DFT results

compound & space group & case & functional & remark & result \\
\hline
pseudomorphic Al0.25Ga0.75N on GaN(0001) & - & N vacancy (charge +3; 3.5 Å into the Al0.25Ga0.75N from the interface at the Ga face (0001) of GaN; nearest its centre are Ga at 2.4 Å, Ga at 2.4 Å and Ga at 2.4 Å) in a stack & PBEsol on HSE06 geometries & atoms' shifts narrowly missed their lab check; one small model of the interface; the alloy is an ordered stand-in & initial-state Ga 2p binding-energy shift caused by the defect (mean over 3 atoms 2.4 Å from the defect's centre) 1.93 eV; initial-state Al 2p binding-energy shift caused by the defect (one atom 2.7 Å from the defect's centre) 1.44 eV; initial-state N 1s binding-energy shift caused by the defect (mean over 3 atoms 3.1 Å from the defect's centre) 0.89 eV; initial-state N 1s binding-energy shift caused by the defect (mean over 6 atoms 3.2 Å from the defect's centre, the lower in value of 2 sorts there) 1.22 eV; initial-state N 1s binding-energy shift caused by the defect (mean over 3 atoms 3.2 Å from the defect's centre, the higher in value of 2 sorts there) 1.29 eV; initial-state Al 2p binding-energy shift caused by the defect (one atom 3.2 Å from the defect's centre) 1.18 eV \\
SiHCl$_3$* dissociation to SiHCl$_2$* + Cl* on the (112) face of Si-terminated tetragonal MoSi$_2$ carrying 1.8 C$_6$H$_6$ per nm² & - & cell cross-section 1.65 nm^2 & harmonic transition-state theory on RPBE//rev-vdW-DF2 & a lower path may have been missed; the saddle is mainly another motion than the bond's breaking & log10 of the reaction probability per collision from the gas (300 °C, if the layer doesn't block it) -11.7 \\
a-InGaZnO$_4$ model prepared by cooling at 3 K/ps & - & O atom (bonded to 1 In, 2 Ga and 1 Zn; 3.23 Å from the defect) at an O vacancy holding one H (charge -1; as H on metal; the missing O was bonded to 2 Ga and 2 Zn; nearest metals Ga at 1.6 Å, Zn at 1.7 Å, Zn at 2.0 Å, Ga at 2.5 Å and Zn at 3.4 Å) & HSE06 on r2SCAN geometries & such values missed their lab check; a learned potential made the glass; it may ionize in a larger cell; metals trap two of the electrons, and in HSE06 such forms are almost never as stable as charge +1 & quadrupole coupling C_Q of ¹⁷O -3.37 MHz \\
bixbyite diindium trioxide & #206 & N$_\text{O}$, charge +2, spin 1/2, about C1 symmetry, nucleus: In with 5 O at 2.11 to 2.23 Å and 1 N at 2.32 Å, 2.32 Å from the atom with the most spin & r2SCAN on HSE06 geometries & - & quadrupole coupling eQVzz/h of ¹¹⁵In 138 MHz; net spin on the atom (in its Voronoi cell) -0.002 electrons \\
hafnium(IV) silicate (HfSiO$_4$) & #141 & Si$_\text{Hf}$-V$_\text{Hf}$ associate, charge -4, C2 symmetry, local vibrational mode: the 3rd highest of 3 found about its light atoms, in a phonon gap & RPBE at r2SCAN's lattice & its lab check passed, but had no case like this & harmonic wavenumber 728 cm-1 \\
a bilayer of α-In2Se3-type Ga2Te3 (fourfold side down) on α-In2Se3-type Ga2Te3 (fourfold side up) in AcBbA BcCaB stacking & - & sites lettered from the bottom, anions in capitals & HSE06 on r2SCAN+rVV10 geometries & not checked against measurements; a layer's own planes slip at some shifts, so it may keep its form only by symmetry & theoretical band gap 0.66 eV \\
carbon (C) & #227 & Be$_\text{C}$-Mg$_\text{C}$ associate, charge +1, spin 1/2, about Cs symmetry, nucleus: Mg with 1 Be at 1.91 Å and 8 C at 2.02 to 2.58 Å, part of the defect, 2.02 Å from the atom with the most spin & HSE06 hybrid DFT & the isotropic part lacks core polarization & principal ²⁵Mg hyperfine value (smallest in size) -0.97 MHz; principal ²⁵Mg hyperfine value (middle in size) 3.64 MHz; principal ²⁵Mg hyperfine value (largest in size) 11.4 MHz \\
Al8 As7 Sb1 & #216 & Sr$_\text{Al}$, ordered alloy, 16e site, 4 As neighbours at a mean 2.48 Å & DD-RSH-CAM & - & distance from the Sr atom to its nearest neighbour, As (charge 0) 2.87 Å; displacement of the Sr atom from the lattice site (charge 0) 0.68 Å; distance from the Sr atom to its nearest neighbour, As (charge -1) 2.87 Å; displacement of the Sr atom from the lattice site (charge -1) 0.07 Å \\
amorphous ternary oxide containing indium and gallium in a mole ratio of 1 to 1 & - & O atom (bonded to 2 In and 1 Ga; 3.30 Å from the defect) at an O vacancy (charge +2; the missing O was bonded to 1 In and 2 Ga; nearest metals Ga at 1.8 Å, In at 1.9 Å, Ga at 2.9 Å, Ga at 3.2 Å and In at 3.7 Å) & LAK on r2SCAN geometries & such values missed their lab check; a learned potential made the glass & quadrupole coupling C_Q of ¹⁷O 5.38 MHz \\
hexagonal La$_2$O$_3$(0001) hydroxylated to 10.0 OH/nm² & - & reaction O-AlEt2* + H2O → O-AlEt(OH)* + C2H6 (co-reactant's ligand exchange; following O-H* + AlEt3 → O-AlEt2* + C2H6; the grafted Al is bonded to one O and one OH of the surface), periodic surface cell, 1.20 nm² & r2SCAN+rVV10 & this method missed its lab check on barriers; a higher saddle may lie on the way; the barrier may be largely the molecule's release from another site; the saddle covers only a later part of the step; the saddle covers only part of the step & reverse barrier (from the adsorbed products) 2.03 eV \\
amorphous Ga-Zn oxide (Ga:Zn = 2:1) & - & O atom (bonded to 3 Ga; 3.16 Å from the defect) at interstitial H (charge -1; as a hydroxyl; nearest metals Ga at 2.5 Å, Zn at 2.6 Å, Ga at 2.7 Å, Zn at 2.7 Å and Zn at 2.9 Å) & r2SCAN meta-GGA & such values missed their lab check; a learned potential made the glass; metals trap two of the electrons; includes a lasting rearrangement of the glass & quadrupole coupling C_Q of ¹⁷O 5.66 MHz; field-gradient asymmetry η 0.12 \\
SiO2 on Si0.75Ge0.25(110) strained to Si & - & O atom (bonded to 2 Si at 1.61 to 1.68 Å with an angle of 140°; 3.3 Å from the defect's centre; 0.8 Å into the amorphous SiO2 from the interface) at a Si dangling bond (backed by three Si, a centre of the Pb family) (charge -1; 0.5 Å into the Si0.75Ge0.25 from the interface) in a stack & PBEsol ΔSCF on HSE06 geometries & atoms' shifts narrowly missed their lab check; one small model of the interface & core-level O 1s binding-energy shift (relative to the mean line inside the amorphous SiO2 without the defect) -1.39 eV; initial-state part of the O 1s shift (relative to the mean line inside the amorphous SiO2 without the defect) -0.36 eV; final-state (screening) part of the O 1s shift (relative to the mean line inside the amorphous SiO2 without the defect) -1.03 eV \\
pristine RuAl(110) & - & ordered monolayer of the thiol C11H24OS (R-SH → RS* + ½ H2, R = 11-hydroxyundecyl), 3.99 molecules/nm², 1 per cell & rev-vdW-DF2 & not checked against measurements; r2SCAN+rVV10's magnetism here may be an artefact & reaction energy per molecule (from the uncoated surface and the gas, negative if favourable) -3.14 eV; reaction energy per area (from the uncoated surface and the gas, negative if favourable) -12.5 eV/nm²; work function of the uncoated surface 4.97 eV \\
the aqueous cleavage of the Ti-N bond of TiF3-NHTi(OH)3 (a cluster model of the oxidised surface of a nitride of Ti) by HF with H3O⁺ & - & 3 further explicit waters, etchant at 1 mol/L, its parts already together, a path on which the metal first binds the new group & ωB97M-V/SMD//B3LYP-D4 & this method missed its lab check; the change with temperature is unreliable; the metal has fewer neighbors than in many solids, so may react far more easily than its film; the metal may hold too few waters; ωB97M-V's barriers on metals are below measured ones; forms with a further bridge, which can be much lower, were left out & Gibbs energy barrier at 80 °C (largest rise from the reactants or any minimum reached first) 46.4 kJ/mol; log10 of the Eyring rate per bond in s⁻¹ (80 °C, 1 mol/L of preassociated etchant) 6.0 \\
dissociation of adsorbed SiHCl$_3$ into SiCl$_3$* and H* on Si-terminated Mo$_3$Si(110) bearing 3.0 CO per nm² & - & cell cross-section 1.35 nm^2 & r2SCAN+rVV10//rev-vdW-DF2 & the same calculation in rev-vdW-DF2 missed its lab check on clean surfaces' barriers & activation barrier from the adsorbed reactant 0.08 eV \\
amorphous Si2N2O with 1.7 NH2, 3.4 OH and 3.4 NH per nm² & - & C atom (in CO; bonded to O, and to N and Si of the surface) of reacted CO (turned into CH2NO (with NH2 from the slab, on Si)), coverage 0.85 per nm² & r2SCAN on r2SCAN+rVV10 geometries & one small patch, and a learned potential made the glass; the surface is metastable, as it has a lower form; other products may be lower; less sure, as electrons probably drifted into a level that the hole pulls down & Bader charge of C (with the core hole, counting its charge) 0.04 e; adsorbate's gain of Bader electrons with the core hole (which overstates the charge transfer) 1.02 \\